Simulation summary

AlSb (No. 216), Al recoil, bonded to 4 Sb, 144-atom cell at 0 K, kicked along [-1 -0.72 0.65], 11° from pointing at a bonded neighbour, on a line that passes 0.5 Å from the Sb atom 2.6 Å ahead | r²SCAN molecular dynamics | max. PKA displacement (E_PKA = 6.91 eV): 1.50 Å | max. PKA displacement (E_PKA = 8.29 eV): 1.66 Å | max. PKA displacement (E_PKA = 9.95 eV): 1.77 Å | max. PKA displacement (E_PKA = 11.9 eV): 2.18 Å | max. PKA displacement (E_PKA = 14.3 eV): 2.93 Å | max. PKA displacement (E_PKA = 17.2 eV): 3.76 Å